Calculated properties

According to rev-vdW-DF2, ReW3S4Se4 (space group R3m) (remark: doubtful: it includes the strain energy of another functional's geometry) has an enthalpy of mixing ΔH$_{mix}$ from the R3m end members WSSe and ReSSe of 6.070 meV atom⁻¹.